Calculations on H migration by the interstitial mechanism in Ta4N5 in I4/m (at the highest saddle for diffusion along [001], H next to 1 N) with r²SCAN yield a Bader charge on H of -0.03 e and a V_Bader(H) of 2.5 Å^3. Calculations on one H sitting in an O vacancy of amorphous In-Sn oxide having In:Sn = 1:1 (one H–In bond (1.88 Å) and one H–Sn bond (2.02 Å), first O neighbour of H at 2.49 Å, defect in the 0 charge state) with r²SCAN (remark: a learned potential made the glass) yield a Bader charge of H of -0.47 e. Calculations on an O vacancy holding one H in amorphous In-Al-Zn oxide (In:Al:Zn = 3:1:2) (charge 0, with H bonded to Zn at 1.93 Å, In at 2.05 Å, In at 2.11 Å, and 2.76 Å from the nearest O) with r²SCAN (remark: a learned potential made the glass) yield a Bader charge of H of -0.49 e. Calculations on H_i diffusion in niobium nitride Nb4N3 in I4/mmm (at the top of the highest barrier on the 3D diffusion pathway, 1 N neighboring H) with r²SCAN yield a Bader charge on H of 0.26 e and a V_Bader(H) of 1.7 Å^3. With r²SCAN, we obtain for an added hydrogen atom in amorphous Ru70Ta30 (in one cell, at the highest saddle of the easiest endless path, with nearby atoms Ru 1.74, Ta 2.07, Ta 2.15, Ta 2.49 Å away) (remark: a learned potential made the glass) a Bader charge on H of -0.32 e, an estimated partial volume per H atom of 1.7 Å^3 and a maximum host-atom displacement (Ru atom) of 0.28 Å.